First-principles data

- SiBr4 adsorbed on the clean NiSi(010) surface, indexed in the Pnma setting with b shortest, non-dissociative adsorption, θ = 0.89 nm⁻²: rev-vdW-DF2 (remark: may include a relaxation of the slab itself; the thin slab distorts; the surface is metastable, as it has a lower form; at best metastable, as a reacted form is lower in r2SCAN+rVV10) minimum Br-Ni distance between adsorbate Br and surface Ni 2.60 Å